DFT results

| Formula | Symmetry | System | Method | Remark | Surface energy γ relative to the bulk crystal and gas-phase H2 [J/m2] |
|---|---|---|---|---|---|
| R8 Ge | - | (11-20) facet, 7.4-Å-thick slab passivated with hydrogen | GGA-PBEsol | - | 0.484 |
| beta-SiC | - | (110) facet, 6.2-Å-thick slab passivated with hydrogen | GGA-PBE | doubtful: it includes the strain energy of another functional's geometry | -0.070 |
| cubic diamond (C) | - | (110) facet, 3.8-Å-thick slab passivated with hydrogen | r²SCAN+rVV10 | doubtful: it includes the strain energy of another functional's geometry | -0.599 |
| ordered Si0.5Ge0.5 | Pmm2 | (010) facet, 5.9-Å-thick slab passivated with hydrogen | SevenNet-l3i5 (machine-learned potential) | - | 0.298 |
| Si | Ia-3 | (110) facet, 14.1-Å-thick slab passivated with hydrogen | PET-OMat-S (machine-learned potential) | - | 0.038 |
| SnSi2Ge3 | P3m1 | (11-20) facet, 6.2-Å-thick slab passivated with hydrogen | PET-OMAD-S (machine-learned potential) | - | 0.216 |
| ordered Ge0.75Sn0.25 | P3m1 | (11-20) facet, 8.3-Å-thick slab passivated with hydrogen | GGA-PBEsol | - | 0.322 |
| ordered Sn0.25Si0.25Ge0.5 | R3m | (11-20) facet, 4.2-Å-thick slab passivated with hydrogen | LAK | doubtful: it includes the strain energy of another functional's geometry | 0.164 |
| SnGe | F-43m | (110) surface, 8.6 Å film, hydrogen-capped | GGA-PBE | - | 0.318 |
| ordered Sn0.25Si0.75 | Pmma | (100) facet, 5.9-Å-thick slab passivated with hydrogen | PET-OMAD-S (machine-learned potential) | - | 0.162 |
| Si3GeSn2 | Imm2 | (100) surface, 4.1 Å film, hydrogen-capped | PET-MAD-S 1.6 (machine-learned potential) | - | 0.346 |
| ordered Sn0.5Si0.5 | Pmma | (001) facet, 12.2-Å-thick slab passivated with hydrogen | GGA-PBE | - | 0.837 |